According to HSE06 on r2SCAN geometries, a Zn atom (bonded to 4 O; 3.94 Å from the defect) at interstitial H (charge -1; as a hydroxyl; nearest metals Zn at 2.4 Å, Ga at 2.5 Å, Ga at 2.7 Å, Zn at 2.9 Å and Zn at 2.9 Å) in InGaZnO₄ (amorphous) (remark: such values missed their lab check; a learned potential made the glass; it may ionize in a larger cell; metals trap two of the electrons, and in HSE06 such forms are almost never as stable as charge +1) has a ⁶⁷Zn NQCC (C_Q) of 21.0 MHz.
At the r2SCAN level, a Zn atom (bonded to 3 O; 3.69 Å from the defect) at an O vacancy holding one H (charge -1; as H on metal; the missing O was bonded to 4 Zn; nearest metals Zn at 1.7 Å, Zn at 2.1 Å, Zn at 2.2 Å, Zn at 2.7 Å and Ga at 3.1 Å) in amorphous Ga-Zn mixed oxide with a molar Ga-to-Zn ratio of 1:5 (remark: such values missed their lab check; a learned potential made the glass; it may ionize in a larger cell; metals trap two of the electrons, and in HSE06 such forms are almost never as stable as charge +1) shows a ⁶⁷Zn NQCC (C_Q) of 47.6 MHz and a quadrupolar asymmetry parameter η_Q of 0.52.
According to r2SCAN, a Zn atom (bonded to 4 O; 3.08 Å from the defect) at an O vacancy (charge +2; the missing O was bonded to 2 Ga and 1 Zn; nearest metals Ga at 2.1 Å, Zn at 2.4 Å, Zn at 3.1 Å, Ga at 3.2 Å and Zn at 3.5 Å) in In-Ga-Zn oxide (amorphous, 1:1:2 metal atomic ratio) (remark: such values missed their lab check; a learned potential made the glass) has a ⁶⁷Zn NQCC (C_Q) of -17.2 MHz and a quadrupolar asymmetry parameter η_Q of 0.58.
At the r2SCAN level, a Zn atom (bonded to 4 O at 1.92 to 2.02 Å) in amorphous In-Zn oxide (In:Zn = 1:5) (defect-free, quenched sample 1) (remark: such values missed their lab check; a learned potential made the glass) shows a ⁶⁷Zn NQCC (C_Q) of -17.4 MHz and a quadrupolar asymmetry parameter η_Q of 0.28.
According to r2SCAN, a Zn atom (bonded to 4 O; 3.92 Å from the defect) at an O vacancy holding one H (charge -1; as H on metal; the missing O was bonded to 3 In and 1 Zn; nearest metals Zn at 1.8 Å, In at 2.2 Å, In at 2.7 Å, In at 2.8 Å and In at 3.4 Å) in In-Ga-Zn oxide (amorphous, 2:1:1 metal atomic ratio) (remark: such values missed their lab check; a learned potential made the glass; it may ionize in a larger cell; metals trap two of the electrons, and in HSE06 such forms are almost never as stable as charge +1) has a ⁶⁷Zn NQCC (C_Q) of 13.4 MHz and a quadrupolar asymmetry parameter η_Q of 0.43.
According to LAK on r2SCAN geometries, a Zn atom (bonded to 4 O at 1.92 to 2.03 Å) in In-Ga-Zn oxide (amorphous, 5:1:6 metal atomic ratio) (melt-quench model no. 4, without defects) (remark: such values missed their lab check; a learned potential made the glass) has a ⁶⁷Zn NQCC (C_Q) of 16.1 MHz.
According to HSE06 on r2SCAN geometries, a Zn atom (bonded to 5 O at 1.95 to 2.16 Å) in amorphous In-Zn mixed oxide with a molar In-to-Zn ratio of 1:1 (melt-quench model no. 3, without defects) (remark: such values missed their lab check; a learned potential made the glass) has a ⁶⁷Zn NQCC (C_Q) of 12.6 MHz.
At the HSE06 on r2SCAN geometries level, a Zn atom (neighbours O at 1.94, 1.96 and 2.09 Å; H at 1.75 Å; nearest metal In at 3.02 Å; 1.75 Å from the defect) at an O vacancy holding one H (charge +1; as H on metal; the missing O was bonded to 1 In and 2 Zn; nearest metals Zn at 1.8 Å, In at 2.0 Å, Zn at 3.0 Å, Zn at 3.1 Å and Ga at 3.1 Å) in In-Ga-Zn oxide (amorphous, 1:1:4 metal atomic ratio) (remark: such values missed their lab check; a learned potential made the glass) shows a ⁶⁷Zn NQCC (C_Q) of -18.5 MHz and a quadrupolar asymmetry parameter η_Q of 0.58.
At the r2SCAN level, a Zn atom (bonded to 4 O; 3.62 Å from the defect) at an O vacancy (charge 0; the missing O was bonded to 1 In and 3 Zn; nearest metals Zn at 1.7 Å, Zn at 1.9 Å, In at 2.2 Å, Zn at 2.4 Å and Zn at 3.1 Å) in amorphous In-Zn mixed oxide with a molar In-to-Zn ratio of 1:3 (remark: such values missed their lab check; a learned potential made the glass; it may ionize in a larger cell; the sign means little, as η is near 1) shows a ⁶⁷Zn NQCC (C_Q) of 15.4 MHz and a quadrupolar asymmetry parameter η_Q of 0.97.
According to LAK on r2SCAN geometries, a Zn atom (neighbours O at 1.92, 1.98 and 2.08 Å; H at 1.75 Å; nearest metal Zn at 2.95 Å; 1.75 Å from the defect) at an O vacancy holding one H (charge -1; as H on metal; the missing O was bonded to 2 Ga and 2 Zn; nearest metals Ga at 1.1 Å, Ga at 1.7 Å, Zn at 2.5 Å, Ga at 3.2 Å and Zn at 3.4 Å) in amorphous Ga-Zn mixed oxide with a molar Ga-to-Zn ratio of 2:1 (remark: such values missed their lab check; a learned potential made the glass; metals trap two of the electrons, and in HSE06 such forms are almost never as stable as charge +1; includes a lasting rearrangement of the glass) has a ⁶⁷Zn NQCC (C_Q) of -20.9 MHz and a quadrupolar asymmetry parameter η_Q of 0.84.
At the LAK on r2SCAN geometries level, a Zn atom (bonded to 4 O; to 5 O without the defect; 2.33 Å from the defect) at an O vacancy holding one H (charge -1; as H on metal; the missing O was bonded to 1 In, 1 Ga and 2 Zn; nearest metals Zn at 1.6 Å, In at 2.0 Å, In at 2.2 Å, Zn at 2.3 Å and Ga at 3.0 Å) in In-Ga-Zn oxide (amorphous, 4:2:3 metal atomic ratio) (remark: such values missed their lab check; a learned potential made the glass; it may ionize in a larger cell; metals trap two of the electrons, and in HSE06 such forms are almost never as stable as charge +1) shows a ⁶⁷Zn NQCC (C_Q) of 16.2 MHz.
At the HSE06 on r2SCAN geometries level, a Zn atom (bonded to 5 O; 3.28 Å from the defect) at an O vacancy holding two H (charge 0; as two H on metals; the missing O was bonded to 1 In, 1 Ga and 1 Zn; nearest metals Ga at 2.2 Å, Zn at 2.2 Å, In at 2.3 Å, Zn at 3.3 Å and Zn at 3.5 Å) in In-Ga-Zn oxide (amorphous, 1:3:6 metal atomic ratio) (remark: such values missed their lab check; a learned potential made the glass) shows a ⁶⁷Zn NQCC (C_Q) of 20.9 MHz.